Calculated properties

- gaseous Ru(vtms)(CO)3, name: tricarbonyl(vinyltrimethylsilane)ruthenium: ωB97X-D3(BJ) minimum Ru–C distance between central atom and ligand 1.842 angstrom, longest center-to-ligand Ru–C distance 2.161 angstrom, smallest C–Ru–C bond angle 91 °, ∠(C–Ru–C)_max 107 °, smallest C-Ru-vtms angle 90 degrees, largest C-Ru-vtms angle 132 degrees